2-atom Mn cluster on TiN(111) capped by 1 ML O occupying the N sites of the following layer, lowest form found, unreacted with the surface / r²SCAN+rVV10 (remark: this method missed its lab check; an idealized termination) / binding energy per atom against isolated adatoms (positive if bound) -0.06 eV / energy to detach one atom as an isolated adatom -0.11 eV / binding energy per atom against free atoms (positive if bound) 2.67 eV
bare NiSi(010), in the setting Pnma, whose b is the shortest axis, N atom (bonded to H and 2 C, and to Si of the surface) of intact adsorbed pyrrole, coverage 0.89 per nm² / r²SCAN+rVV10 (remark: the thin slab distorts; the surface is metastable, as it has a lower form) / bond length N-H 1.02 Å / shortest bond length N-C 1.48 Å / longest bond length N-C 1.54 Å / bond length N-Si (to the surface) 2.00 Å / height above the adsorbate-free surface's top heavy atom 1.7 Å
alpha-Al2O3 (space group R-3c), In on Al's site, in its lowest form at each charge / DD-r²SCAN (remark: the supercell may bias an open shell's anisotropy; not checked against measurements) / slope of the formation energy with tensile biaxial strain in the (001) plane (charge +1, Fermi level at the valence band top) -268 meV/% / slope of the formation energy with tensile strain under uniaxial stress along [100] (charge +1, Fermi level at the valence band top, minimum over orientations) -99 meV/% / slope of the formation energy with tensile strain under uniaxial stress along [100] (charge +1, Fermi level at the valence band top, maximum over orientations) -86 meV/%
reactant adduct in the vapor-phase protolysis step MoOCl3 + N2H4 → MoO(NH2NH)Cl2 + HCl, doublet / ωB97X-D3(BJ) / H-Cl distance (bond that the reaction forms) 2.65 Å / H-Cl Mayer bond order (bond that the reaction forms) 0.04